DFT results

formula; case; theory; remark; upper-bound log10 k(p→∞) at 200 °C, with k in s⁻¹; upper-bound log10 k(p→∞) at 300 °C, with k in s⁻¹; upper-bound log10 k(p→∞) at 400 °C, with k in s⁻¹
gas-phase reaction CuCl(PEt3) → CuCl + PEt3; -; a collision-limit estimate on ωB97M(2)//PBE0-D3(BJ); not checked against measurements; -9.7; -4.8; -1.4
the gas-phase reaction GaF3(CO) → GaF3 + CO; -; a collision-limit estimate on CCSD(T)//PBE0-D3(BJ); not checked against measurements; 11.4; 12.3; 12.9
the gas-phase reaction [Ta(OEt)5]2 → 2 Ta(OEt)5; -; a collision-limit estimate on ωB97M-V//PBE0-D3(BJ); not checked against measurements; 2.7; 5.9; 8.2
gas-phase reaction SbMe2(nPr) → SbMe2 + nPr; -; a collision-limit estimate on PBE0-D3(BJ); not checked against measurements; -5.8; -1.3; 1.8
the gas-phase reaction NbCl5(NMe3) → NbCl5 + NMe3; -; a collision-limit estimate on ωB97M(2)//PBE0-D3(BJ); not checked against measurements; 8.3; 10.2; 11.5
the gas-phase reaction InMe2(O2CH) → InMe2 + O2CH; -; a collision-limit estimate on r2SCAN-D4//PBE0-D3(BJ); not checked against measurements; -26.3; -18.3; -12.7
gas-phase reaction Zn(hmds)2 → Zn(hmds) + hmds; hmds: bis(trimethylsilyl)amido; a collision-limit estimate on ωB97M(2)//PBE0-D3(BJ); not checked against measurements; -24.1; -16.1; -10.6
gas-phase reaction Cu(OAc) → Cu + OAc; -; a collision-limit estimate on ωB97M(2)//PBE0-D3(BJ); not checked against measurements; -21.7; -15.1; -10.4
gas-phase reaction Hf(MeCp)Me3 → Hf(MeCp)Me2 + Me; -; a collision-limit estimate on ωB97M(2)//PBE0-D3(BJ); not checked against measurements; -18.1; -11.8; -7.3
gas-phase reaction SiMe(NH2)3 → Si(NH2)3 + Me; -; a collision-limit estimate on ωB97M(2)//PBE0-D3(BJ); not checked against measurements; -25.5; -17.8; -12.4
gas-phase reaction InMe3(NHMe2) → InMe3 + HNMe2; -; a collision-limit estimate on PBE0-D3(BJ); not checked against measurements; 10.2; 11.6; 12.5
the gas-phase reaction ZnMe(OSiH3) → ZnMe + OSiH3; -; a collision-limit estimate on CCSD(T)//PBE0-D3(BJ); not checked against measurements; -35.1; -25.9; -19.4
gas-phase reaction MgMeCl → MgCl + Me; -; a collision-limit estimate on PBE0-D3(BJ); not checked against measurements; -10.7; -5.8; -2.3
gas-phase reaction InH3 → InH2 + H; -; a collision-limit estimate on r2SCAN-D4//PBE0-D3(BJ); not checked against measurements; -15.1; -9.5; -5.6
gas-phase reaction AlCpMe2 → AlMe2 + Cp; -; a collision-limit estimate on CCSD(T)//PBE0-D3(BJ); not checked against measurements; -17.3; -10.9; -6.4
gas-phase reaction ScCp2(NEt2) → ScCp2 + NEt2; -; a collision-limit estimate on ωB97M-V//PBE0-D3(BJ); "not checked against measurements; unsure, as CCSD(T) disagrees"; -12.0; -6.3; -2.3
gas-phase reaction CH4 → CH3 + H; -; a collision-limit estimate on ωB97M-V//PBE0-D3(BJ); not checked against measurements; -31.3; -22.8; -16.8
the gas-phase reaction [Y(vinyl)3]2 → 2 Y(vinyl)3; -; a collision-limit estimate on PBE0-D3(BJ); not checked against measurements; -1.9; 1.9; 4.5
gas-phase reaction YPh3 → YPh2 + Ph; -; a collision-limit estimate on r2SCAN-D4//PBE0-D3(BJ); not checked against measurements; -15.0; -8.9; -4.7
gas-phase reaction AlH2(SiH3) → AlH2 + SiH3; -; a collision-limit estimate on r2SCAN-D4//PBE0-D3(BJ); not checked against measurements; -13.1; -7.9; -4.3
gas-phase reaction TaF4(OSiMe3) → TaF4 + OSiMe3; -; a collision-limit estimate on r2SCAN-D4//PBE0-D3(BJ); not checked against measurements; -37.4; -27.5; -20.6
gas-phase reaction SiH3(NHtBu) → SiH3 + NHtBu; -; a collision-limit estimate on ωB97M(2)//PBE0-D3(BJ); not checked against measurements; -26.2; -18.3; -12.8
gas-phase reaction TaCl5(NCMe) → TaCl5 + MeCN; NCMe: acetonitrile; a collision-limit estimate on ωB97M-V//PBE0-D3(BJ); not checked against measurements; 9.3; 10.8; 11.8
gas-phase reaction WO2 → WO + O; -; a collision-limit estimate on ωB97M(2)//PBE0-D3(BJ); "not checked against measurements; spin-orbit coupling is treated only roughly; a ground state's spin is unsure"; -57.1; -44.3; -35.3
gas-phase reaction [Sc(vinyl)3]2 → 2 Sc(vinyl)3; -; a collision-limit estimate on CCSD(T)//PBE0-D3(BJ); not checked against measurements; 0.6; 4.0; 6.3
gas-phase reaction SbMe2(tBu) → SbMe2 + tBu; -; a collision-limit estimate on CCSD(T)//PBE0-D3(BJ); not checked against measurements; -4.6; -0.3; 2.6
the gas-phase reaction Zr(CH2Ph)(NMe2)3 → Zr(NMe2)3 + CH2Ph; -; a collision-limit estimate on r2SCAN-D4//PBE0-D3(BJ); not checked against measurements; -8.3; -3.3; 0.2
the gas-phase reaction LaCl3 → LaCl2 + Cl; -; a collision-limit estimate on PBE0-D3(BJ); not checked against measurements; -40.1; -30.2; -23.2
gas-phase reaction SnMe3Br → SnMe2Br + Me; -; a collision-limit estimate on ωB97M(2)//PBE0-D3(BJ); not checked against measurements; -13.8; -8.1; -4.1
gas-phase reaction Co(CO)2(NO)(N2) → Co(CO)(NO)(N2) + CO; -; a collision-limit estimate on ωB97M-V//PBE0-D3(BJ); "not checked against measurements; the functionals disagree widely; spin-contaminated"; 5.9; 8.1; 9.6
gas-phase reaction SnMe3I → SnMe3 + I; -; a collision-limit estimate on PBE0-D3(BJ); not checked against measurements; -16.0; -10.3; -6.3
the gas-phase reaction Ti(NMe2)3(OH) → Ti(NMe2)2(OH) + NMe2; -; a collision-limit estimate on PBE0-D3(BJ); not checked against measurements; -13.8; -7.9; -3.8